DFT results

RbHf9N10 (P63/mmc) was studied in r²SCAN, where its G equals 136 GPa and its Young modulus equals 336 GPa.
a (102)-oriented Al3YC3 surface (Pnma) was studied in r²SCAN+rVV10, where its surface formation energy equals 2.2 J m⁻².
Ra2S (P-3m1) was studied in r²SCAN+D4, where its volume equals 49 Å^3/atom.
Within HSE, VSb2I2 (R-3m) is found to have a computed bandgap energy of 0.2 eV.
MgRb2Se2 (Ibam) was studied in r²SCAN+rVV10, where its E_form equals -1.5 eV/atom.
NaHg2 (P6/mmm) (elements: metals) was studied in r²SCAN, where its minimum site-exchange energy of two unlike atoms equals 0.80 eV.
Within HSE, La23MoO26(O2)11 (Pm) is found to have a computed bandgap energy of 1.9 eV.
La2CaSiO6 (Cmc2_1) was studied in HSE, where its computed E_g^dir equals 5.59 eV, its theoretical density equals 4.84 g/cm³ and its decomposition energy (negative if stable) equals 61 meV per atom.
PbSc2C MAX phase was studied in r²SCAN, where its E_form equals -0.7 eV/atom.
Within r²SCAN, Al5Pt2Ir7Zr3Ba2 (P4mm) is found to have a volume of 19 Å^3/atom.
Within r²SCAN+rVV10, BaTeSe2 (P-42_1m) is found to have a volume of 30 Å^3/atom.
SnZr2O5 (Iba2) was studied in HSE, where its volume equals 14 Å^3/atom.
RuPd2Al2Pb (P4/mmm) was studied in r²SCAN, where its volume equals 16 Å^3/atom.
A neutral N vacancy in Sc2Zr3N6 (C2/m) (N-rich) was studied in r²SCAN, where its formation energy equals 2.9 eV.
Within r²SCAN+rVV10, Al3Co2Te8 (P-3m1) is found to have an E_form of -0.3 eV/atom.
Al2Ga6ZnTi2Hf (P4/mmm) was studied in r²SCAN, where its G equals 57 GPa and its Young modulus equals 145 GPa.